Formula, Symmetry, Case, Method, Remark, Isotropic part of the ²⁹Si hyperfine tensor [MHz], ²⁹Si anisotropic HFCC A_aniso (A∥ = A_iso + 2A_aniso) [MHz]
diamond cubic Si, Fd-3m, "Pt on Si's site next to interstitial C, charge -1, spin 1/2, about Cs symmetry, nucleus: Si with 4 Si at 2.33 to 2.37 Å, 3.29 Å from the atom with the most spin, mean of 2 alike", DD-PBE0 on HSE06 geometries, the isotropic part lacks core polarization, -50.7, -5.23